Compound & Space group & Case & Theory & Remark & Result \\
\hline
A-type La2O3 & - & Co_La, total magnetization (μB): 4 for q = 0, 3 for q = -1 & r2SCAN & - & ΔQ (0/-1) 2.37 amu^½ Å; peak atomic displacement for the 0/-1 charge-state pair 0.19 Å \\
m-HfO2 & - & nearest-neighbor V_O–H_i pair, oxygen site having 3 hafnium neighbours, mean distance 2.08 Å, excess of spin-up over spin-down worth 0 μB at charge +3 and 1 μB at charge +2 & HISS & one charge is never the lowest (negative U); the pair isn't bound at some charges & ΔQ (+3/+2) 3.70 amu^½ Å; peak atomic displacement for the +3/+2 charge-state pair 0.23 Å \\
cuprite Cu2O & - & H_i, total magnetization (μB): 1 for q = 0, 0 for q = -1, metastable minimum for q = -1 & HSE06 & - & ΔQ (0/-1) 2.34 amu^½ Å; peak atomic displacement for the 0/-1 charge-state pair 0.09 Å \\
wurtzite AlN & - & Re_Al, total magnetization (μB): 5 for q = -1, 4 for q = -2, metastable minimum for q = -2 & HISS & - & ΔQ (-1/-2) 3.97 amu^½ Å; peak atomic displacement for the -1/-2 charge-state pair 0.27 Å \\
rutile GeO2 & P42/mnm & N on O's site, net spin 0 μB at charge +5 and 1 μB at charge +4, in a metastable form at charge +5 & HSE06 & it has rearranged away from the named sites; the same atoms are lower as another defect; an unsure charge correction & ΔQ (+5/+4) 2.73 amu^½ Å; peak atomic displacement for the +5/+4 charge-state pair 0.29 Å \\
rhombohedral perovskite LaAlO3 & - & vanadium incorporated on the Al sublattice, total magnetization (μB): 1 for q = +1, 2 for q = 0 & HISS & - & ΔQ (+1/0) 1.88 amu^½ Å; peak atomic displacement for the +1/0 charge-state pair 0.12 Å \\
low quartz (SiO2) & - & nearest-neighbor Al_Si–Sn_Si pair, total magnetization (μB): 1 for q = 0, 0 for q = -1 & HSE06 & the pair isn't bound at some charges & ΔQ (0/-1) 2.66 amu^½ Å; peak atomic displacement for the 0/-1 charge-state pair 0.19 Å \\
MgO & Fm-3m & Pb on Mg's site, net spin 0 μB at charge +2 and 1 μB at charge +1 & HISS & - & ΔQ (+2/+1) 1.22 amu^½ Å; peak atomic displacement for the +2/+1 charge-state pair 0.12 Å \\
β-Si3N4 & P63/m & Ti on Si's site next to interstitial H, net spin 1 μB at charge 0 and 0 μB at charge -1, in a metastable form at charge -1 & r2SCAN & - & ΔQ (0/-1) 2.11 amu^½ Å; peak atomic displacement for the 0/-1 charge-state pair 0.16 Å \\
tetragonal SrTiO3 & I4/mcm & Pt_Ti, total magnetization (μB): 1 for q = +1, 0 for q = 0 & r2SCAN & depends on the cell's size; may include a distortion of the host itself & ΔQ (+1/0) 1.43 amu^½ Å; peak atomic displacement for the +1/0 charge-state pair 0.06 Å \\
rutile SnO2 & - & Sc_Sn, total magnetization (μB): 2 for q = +1, 1 for q = 0 & HISS & - & ΔQ (+1/0) 3.32 amu^½ Å; peak atomic displacement for the +1/0 charge-state pair 0.19 Å \\
a Si vacancy near the interface of HfO2/SiO2 on Si(110) & - & 0.6 Å into the Si from interface 4, the lower (110) face of Si against SiO2, at a site bonded to 1 O + 3 Si & HSE06 & one site in one model; one charge is only metastable; the defect moves or rebonds away from this site; includes a wider rearrangement of the stack; not converged with the cell's size; this method missed its lab check; includes rebonding & ΔQ (+1/0) 21.8 amu^½ Å \\
wurtzite ZnO & P6_3mc & nearest-neighbor N_O–H_i pair, total magnetization (μB): 1 for q = +1, 0 for q = 0, metastable minimum for q = 0 & HSE06 & - & ΔQ (+1/0) 3.69 amu^½ Å; peak atomic displacement for the +1/0 charge-state pair 0.74 Å \\
wurtzite GaN & P63mc & Mn on Ga's site next to a vacancy of N, net spin 4 μB at charge +1 and 5 μB at charge 0, in a metastable form at charge +1 & DD-r²SCAN & - & ΔQ (+1/0) 2.23 amu^½ Å; peak atomic displacement for the +1/0 charge-state pair 0.22 Å \\
monoclinic Ga2O3 & - & nearest-neighbor Mg_Ga–V_Ga pair, first Ga site 4-coordinate by O, mean 1.84 Å, second Ga site 6-coordinate by O, mean 2.00 Å, spin-only moments 2 μB (charge -2) and 1 μB (charge -3), charge -2 in a higher-lying local minimum & r2SCAN & the pair isn't bound at some charges; an unsure charge correction; its two charges lie on unlike sites & ΔQ (-2/-3) 2.55 amu^½ Å; peak atomic displacement for the -2/-3 charge-state pair 0.15 Å \\
4H-SiC & P63mc & Mg on Si's site next to P on C's site, on the quasi-cubic site of C and the quasi-cubic site of Si, net spin 2 μB at charge +1 and 1 μB at charge 0 & r2SCAN & the spin is unsure & ΔQ (+1/0) 0.78 amu^½ Å; peak atomic displacement for the +1/0 charge-state pair 0.06 Å \\
Ga replacing Si near the interface of an amorphous SiO2 layer on amorphous InGaZnO4 & - & layer: amorphous SiO2, distance from interface 2: 1.0 Å, bonded atoms: 4 O & HSE06 & one site in one model; involves a charge at which the stack's own anions bond to each other; this method missed its lab check; includes rebonding & ΔQ (+1/-1) 16.7 amu^½ Å \\
F_i point defect near the interface of a-HfO2 on a-InGaZn4O7 & - & depth of 4.6 Å in amorphous HfO2 from interface 1, 2 Hf neighbor(s) in charge state +1, 3 Hf neighbor(s) in charge state -1 & HSE06 & one site in one model; includes a wider rearrangement of the stack; involves a charge at which the stack's own anions bond to each other; its depth differs with its charge; this method missed its lab check; includes rebonding & ΔQ (+1/-1) 25.0 amu^½ Å \\
ordered Hf0.5Zr0.5O2 & Pc & nearest-neighbor Si_Hf–V_O pair, O site, 2 Hf + 1 Zr neighbours at a mean 2.11 Å, net moment 0 μB at charge +2 and 1 μB at charge +1 & HISS & one charge is never the lowest (negative U) & ΔQ (+2/+1) 3.75 amu^½ Å; peak atomic displacement for the +2/+1 charge-state pair 0.30 Å \\
interstitial H near the interface of Al2O3 on cation-terminated In0.5Ga0.5As(001) & - & 0.1 Å into the amorphous Al2O3 from interface 1, the upper cation-terminated (001) face of In0.5Ga0.5As against Al2O3, bonded to 1 O at charge +1, bonded to 1 O at charge -1 & HSE06 & one site in one model; one charge is only metastable; the H stays a proton, with its electrons on the stack's own atoms; its depth differs with its charge; this method missed its lab check; includes rebonding & ΔQ (+1/-1) 18.0 amu^½ Å \\
zinc-blende GaAs & - & nearest-neighbor Se_As–V_As pair, total magnetization (μB): 0 for q = +2, 1 for q = +1 & r2SCAN & one charge is never the lowest (negative U); the pair isn't bound at some charges & ΔQ (+2/+1) 8.00 amu^½ Å; peak atomic displacement for the +2/+1 charge-state pair 0.67 Å \\
Si-I & - & nearest-neighbor S_Si–F_i pair, total magnetization (μB): 0 for q = +1, 1 for q = 0 & HISS & it has rearranged away from the named sites & ΔQ (+1/0) 0.32 amu^½ Å; peak atomic displacement for the +1/0 charge-state pair 0.02 Å \\
monoclinic ZrO2 & P2_1/c & Ir_Zr, total magnetization (μB): 1 for q = -4, 0 for q = -5 & HSE06 & it has rearranged away from the named sites; one charge is never the lowest (negative U) & ΔQ (-4/-5) 3.49 amu^½ Å; peak atomic displacement for the -4/-5 charge-state pair 0.17 Å \\
InGaZnO4 & P2/m & W on In's site next to interstitial O, with its cations ordered, on the In site with 6 O neighbours at a mean 2.19 Å, net spin 0 μB at charge +1 and 1 μB at charge 0, in a metastable form at charge +1 & DD-r²SCAN & - & ΔQ (+1/0) 2.56 amu^½ Å; peak atomic displacement for the +1/0 charge-state pair 0.13 Å \\
interstitial-type Si defect near the boundary of a SiO2 layer on Si3N4 & - & 1.8 Å into the amorphous SiO2 from interface 1, bonded to 1 N + 2 O + 1 Si at charge +2, bonded to 2 O + 2 Si at charge 0 & HSE06 & one site in one model; includes a wider rearrangement of the stack; the defect moves or rebonds away from this site; not converged with the cell's size; this method missed its lab check; includes rebonding & ΔQ (+2/0) 22.7 amu^½ Å \\
P vacancy near the Al2O3/InP(001) (In-terminated) interface & - & 4.9 Å into the InP from interface 2, the lower cation-terminated (001) face of InP against Al2O3, at a site bonded to 4 In & HSE06 & one site in one model; this method missed its lab check; includes rebonding & ΔQ (+1/-1) 18.9 amu^½ Å \\
cubic In2O3 & - & nearest-neighbor Ga_In–V_In pair, In sites with 6 O ligands, mean bond length 2.19 Å, and 6 O ligands, mean bond length 2.19 Å, net spin moment 2 μB when the charge is +1 and 1 μB when it is 0 & HISS & the same atoms are lower as another defect & ΔQ (+1/0) 3.10 amu^½ Å; peak atomic displacement for the +1/0 charge-state pair 0.17 Å \\
zinc-blende InP & F-43m & In_P, total magnetization (μB): 3 for q = +1, 2 for q = 0 & HISS & - & ΔQ (+1/0) 3.06 amu^½ Å; peak atomic displacement for the +1/0 charge-state pair 0.12 Å \\
Si replacing Hf near the interface of an amorphous HfO2 layer on amorphous In3GaZn2O8 & - & layer: amorphous In3GaZn2O8, distance from interface 1: 0.2 Å, bonded atoms: 6 O & HSE06 & one site in one model; a metastable level; the glass itself may hold the carrier; involves a charge at which the stack's own anions bond to each other; not converged with the cell's size; this method missed its lab check; includes rebonding & ΔQ (+2/+1) 10.7 amu^½ Å \\
sapphire (Al2O3) & - & Mo_i, total magnetization (μB): 2 for q = +2, 1 for q = +1 & HISS & - & ΔQ (+2/+1) 0.99 amu^½ Å; peak atomic displacement for the +2/+1 charge-state pair 0.07 Å \\
Ga-on-Si substitution near the Si3N4/polar Al0.25Ga0.75N interfaces & - & interface 1, a-Si3N4 on the metal face of Al0.25Ga0.75N(0001), 5.6 Å into the Si3N4, site coordinated by 4 N & HSE06 & one site in one model; includes a wider rearrangement of the stack; involves a charge at which the stack's own anions bond to each other; this method missed its lab check; includes rebonding & ΔQ (+1/0) 15.7 amu^½ Å \\
ZrSiO4 & I41/amd & vacancy of Zr, net spin 1 μB at charge +1 and 0 μB at charge 0 & r2SCAN & the spin is unsure & ΔQ (+1/0) 1.87 amu^½ Å; peak atomic displacement for the +1/0 charge-state pair 0.15 Å \\